DFT results

intermediate of Si-O bond cleavage by water with H3PO4 as assisting agent in the SiO2 cluster model Si(OSiH3)2(OH)-OH, aqueous phase, 3 further explicit waters, etchant at 1 mol/L, associative path; at this point: adduct by ωB97M-V/SMD//B3LYP-D4 -> Si(central)–O(leaving) Wiberg index 0.72, IAO net charge q(Si) of the central atom 1.88 e, IAO charge on the leaving O -0.88 e
second transition state in the aqueous cleavage of the Si-O bond of Si(OH)3-OGe(OH)3 (a cluster model of SiGe's oxide) by H2F3⁻, 3 further explicit waters, etchant at 1 mol/L, associative path; at this point: H transfer by ωB97M-V/SMD//B3LYP-D4 -> Si(central)–O(leaving) Wiberg index 0.45, IAO net charge q(Si) of the central atom 1.92 e, IAO charge on the leaving O -0.88 e
the intermediate in the aqueous cleavage of the Si-O bond of Si(CH3)2-O in the ring Si(CH3)2O(SiH2O) (a cluster model of a low-k organosilicate) by water, 3 further explicit waters, in pure water, associative path; at this point: adduct by ωB97M-V/SMD//B3LYP-D4 -> Si(central)–O(leaving) Wiberg index 0.49, IAO net charge q(Si) of the central atom 1.64 e, IAO charge on the leaving O -1.08 e
TS1 for Si-O hydrolysis of Si(OSiH3)(OH)2-OSiH3 (SiO2 cluster model) in water, 4 further explicit waters, in pure water, associative path; at this point: Si-O forms by ωB97M-V/SMD//B3LYP-D4 -> Si(central)–O(leaving) Wiberg index 0.69, IAO net charge q(Si) of the central atom 1.89 e, IAO charge on the leaving O -1.02 e, Wiberg bond index of the forming Si–O bond 0.22
fourth transition state in the aqueous cleavage of the Si-O bond of SiF3-OZr(OH)3 (a cluster model of a silicate of Zr) by water, 3 further explicit waters, in pure water, associative path; at this point: H transfer by ωB97M-V/SMD//B3LYP-D4 -> Si(central)–O(leaving) Wiberg index 0.45, IAO net charge q(Si) of the central atom 1.94 e, IAO charge on the leaving O -0.83 e
third transition state for Si–O bond cleavage in Si(OH)2F-OSi(OH)3 (SiO2 cluster model) by H3PO4 in water, 6 further explicit waters, etchant at 1 mol/L, associative path; at this point: Si-O breaks by ωB97M-V/SMD//B3LYP-D4 -> Si(central)–O(leaving) Wiberg index 0.22, IAO net charge q(Si) of the central atom 1.95 e, IAO charge on the leaving O -0.88 e
first transition state in the aqueous cleavage of the Si-O bond of Si(OH)3-OH by H3PO4, 2 further explicit waters, etchant at 1 mol/L, associative path; at this point: Si-O forms by ωB97M-V/SMD//B3LYP-D4 -> Si(central)–O(leaving) Wiberg index 0.67, IAO net charge q(Si) of the central atom 1.91 e, IAO charge on the leaving O -0.87 e, Wiberg bond index of the forming Si–O bond 0.27
the second transition state in the aqueous cleavage of the Si-O bond of Si(CH3)2(OH)-OSi(OH)3 (a cluster model of a low-k organosilicate) by F⁻, 3 further explicit waters, etchant at 1 mol/L, associative path; at this point: Si-O breaks by ωB97M-V/SMD//B3LYP-D4 -> Si(central)–O(leaving) Wiberg index 0.22, IAO net charge q(Si) of the central atom 1.73 e, IAO charge on the leaving O -1.04 e
first transition state in the aqueous cleavage of the Si-O bond of Si(OH)3-OSO2OH (a cluster model of SiO2 in sulfuric acid) by OH⁻ with N(CH3)4⁺, 3 further explicit waters, etchant at 1 mol/L, its parts already together, associative path; at this point: Si-O forms by ωB97M-V/SMD//B3LYP-D4 -> Si(central)–O(leaving) Wiberg index 0.58, IAO net charge q(Si) of the central atom 1.89 e, IAO charge on the leaving O -0.95 e, Wiberg bond index of the forming Si–O bond 0.21
IM3 in the aqueous-phase attack of H3PO4 on the Si-O bond of SiF3-OSiH3 (SiO2 cluster model), 6 further explicit waters, etchant at 1 mol/L, associative path; at this point: adduct by ωB97M-V/SMD//B3LYP-D4 -> Si(central)–O(leaving) Wiberg index 0.39, IAO net charge q(Si) of the central atom 1.94 e, IAO charge on the leaving O -0.84 e
second transition state in the aqueous cleavage of the Si-O bond of Si(OH)3-OH by H3PO4, 1 further explicit water, etchant at 1 mol/L, associative path; at this point: H transfer by ωB97M-V/SMD//B3LYP-D4 -> Si(central)–O(leaving) Wiberg index 0.54, IAO net charge q(Si) of the central atom 1.90 e, IAO charge on the leaving O -0.74 e
third transition state in the aqueous cleavage of the Si-O bond of SiF3-OHf(OH)3 (a cluster model of a silicate of Hf) by water, 3 further explicit waters, in pure water, associative path; at this point: Si-O forms by ωB97M-V/SMD//B3LYP-D4 -> Si(central)–O(leaving) Wiberg index 0.53, IAO net charge q(Si) of the central atom 2.01 e, IAO charge on the leaving O -0.83 e, Wiberg bond index of the forming Si–O bond 0.05